First-principles data

With r²SCAN, we obtain for CuN7P4 (space group Pmn21, No. 31) an electron effective mass mn* (density of states) of 4.2 mₑ, an effective density of states at the conduction band edge at 300 K of 2.1e+20 per cm³, a splitting between the lowest and second-lowest conduction bands of 0.00 eV, a hole effective mass of 2.9 mₑ, a valence-band density-of-states effective mass of 8.2 mₑ and a valence-band effective DOS at 300 K of 5.9e+20 per cm³.

Calculations on Ir2Rh3V4 (space group C2/m, No. 12) with r²SCAN yield an average Bader volume of V of 9.5 Å³, an average Bader volume of Rh of 15.9 Å³ and an average Bader volume of Ir of 18.5 Å³.

Calculations on Cs2O12Pa3Re (space group R-3m, No. 166) with r²SCAN yield a Re-site Vzz of 2.06 ×10²¹ V/m², an electric field gradient asymmetry η at the rhenium nucleus of 0.00, a magnitude of CQ(Re) of 96.7 MHz and a highest pure quadrupole resonance frequency of rhenium of 29.0 MHz.

Calculations on BaS2 (space group C2/c) with r2SCAN+rVV10 yield a magnitude of CQ(S) of 44.9 MHz and a highest pure quadrupole resonance frequency of sulfur of 22.5 MHz.

Calculations on Al4Fe2O12Zn3 (space group C2/m, No. 12) with r2SCAN+U yield an energy above the convex hull of 11 meV per atom and a density of 4.87 g/cm³.

With r2SCAN+rVV10, we obtain for CaCl6KTl (space group P-31c, No. 163) an atomic volume of 30 Å³/atom.

Calculations on As2BaOTi2 (space group P4/mmm, No. 123) with r²SCAN yield a magnitude of CQ(Ti) of 40.3 MHz, a highest pure quadrupole resonance frequency of titanium of 8.63 MHz, an As-site Vzz of -2.35 ×10²¹ V/m², an electric field gradient asymmetry η at the arsenic nucleus of 0.00, a magnitude of CQ(As) of 17.7 MHz and a highest pure quadrupole resonance frequency of arsenic of 8.85 MHz.

Calculations on Pt3TaTi2 (space group Imma, No. 74) with r²SCAN yield a total spin magnetic moment with spin-orbit coupling of 1.17 μB per formula unit.

Calculations on FeIr4V5 (space group P4/mmm, No. 123) with r²SCAN yield an atomic volume of 13 Å³/atom.

With r²SCAN, we obtain for Y5Mg4Ga (space group P4/mmm) a wavelength of the dip in reflectivity of 480 nm and a reflectance at the dip of 52 %.

With r2SCAN+rVV10, we obtain for CuRb2S4Ta (space group Fddd, No. 70) a n(Rb 4p) per atom summed over filled states of 6.0, a rubidium 4p band centre (filled states only, valence band top at zero) of -10.55 eV, a n(Cu 3d) per atom summed over filled states of 9.7, a copper 3d band centre (filled states only, valence band top at zero) of -1.71 eV, a n(Ta 5d) per atom summed over filled states of 3.8 and a n(S 3p) per atom summed over filled states of 4.8.

Calculations on CaEuAu2Sb2 (space group P3m1) with HSE yield a calculated E_gap of 0.0 eV.